Computed values

According to r2SCAN+rVV10, HCOOH on the hydroxylated (-111) facet of monoclinic-phase ZrO₂ bearing 4.5 bridging OH nm⁻² (non-dissociative adsorption, θ = 0.75 nm⁻²) (remark: not checked against measurements; at best metastable, as a reacted form is lower in r2SCAN+rVV10; a bond of the surface opens) has a binding energy to the surface (negative if bound) of -1.18 eV.